PBEsol+D3(BJ) run on Al1 Ga1 In1 N3 [Pmm2, #25], 1 + 1 superlattice finished: me* = 0.15 m_e